Q: What does LDA give for the zirconium platinum selenide ZrPtSe₄ (P3̄m1)?
A: The mean density of states in a window of roughly ±0.2 eV centred on E_F is 0.186 states/eV per atom.

Task: estimate the LDA result for Ge2Ga2Se5 (P-3m1).
Answer: mean density of states in a window of roughly ±0.2 eV centred on E_F 0.216 states/eV per atom

Q: What does GGA-PBE give for yttrium nickel borocarbide (I4/mmm) ((110) plane strained biaxially by +1.5%)?
A: The mean density of states in a window of roughly ±0.2 eV centred on E_F is 0.514 states/eV per atom, the E(ε) − E(0) is 5.107 meV/atom and the average in-plane stress (tensile positive) is 5.305 GPa.

Q: What does LDA (VWN) give for the Ti-W-Pt-Cu compound TiWPtCu (P4mm)?
A: The mean density of states in a window of roughly ±0.2 eV centred on E_F is 1.104 states/eV per atom and the mean Fermi velocity ⟨v_F⟩ is 2.005 10⁵ m/s.

Q: What does GGA-PBE give for PtAg (P-6m2) (+0.75% uniaxial strain along [0001])?
A: The mean density of states in a window of roughly ±0.2 eV centred on E_F is 0.385 states/eV per atom and the mean Fermi velocity ⟨v_F⟩ is 8.851 10⁵ m/s.

Task: estimate the MS2 result for AuCu3Sn4 (C2/m) (+4.5% shear strain between [010] and [100]).
Answer: mean density of states in a window of roughly ±0.2 eV centred on E_F 0.312 states/eV per atom

Q: What does GGA-PBEsol give for BAlNSb (Pmc2₁)?
A: The mean density of states in a window of roughly ±0.2 eV centred on E_F is 0.118 states/eV per atom.

Task: estimate the GGA-PBE result for the Hf-Ti compound HfTi₃ (Imm2) (+2.4% strain along the [100] axis, no transverse cell relaxation).
Answer: mean density of states in a window of roughly ±0.2 eV centred on E_F 1.102 states/eV per atom and mean Fermi velocity ⟨v_F⟩ 2.582 10⁵ m/s